| formula | symmetry | case | theory | remark | result |
|---|---|---|---|---|---|
| monoclinic ZrO2 | P21/c | Cl on O's site next to La on Zr's site, charge +1, spin 1/2, on the O site with 3 Zr at a mean 2.09 Å, about C1 symmetry, nucleus: O with 3 Zr at 2.03 to 2.18 Å, 2.65 Å from the atom with the most spin | PBEsol on HSE06 geometries | this charge is never the stable one | ¹⁷O isotropic hyperfine coupling constant -5.50 MHz; anisotropic part b of the ¹⁷O hyperfine interaction (A∥ = a_iso + 2b) -11.0 MHz; electric quadrupole interaction constant eQV_zz/h of O-17 -1.07 MHz; Voronoi atomic spin population ρ 0.070 electrons |
| amorphous Ga-Zn-O with Ga:Zn = 5:1 | - | Ga atom (bonded to 5 O; 2.29 Å from the defect) at interstitial H (charge -1; as a hydroxyl; nearest metals Ga at 2.3 Å, Ga at 2.6 Å, Ga at 2.7 Å, Zn at 3.0 Å and Ga at 3.2 Å) | r2SCAN | such values missed their lab check; a learned potential made the glass; metals trap two of the electrons; includes a lasting rearrangement of the glass | ⁷¹Ga quadrupolar coupling constant C_Q 9.8 MHz; quadrupole asymmetry parameter η 0.48 |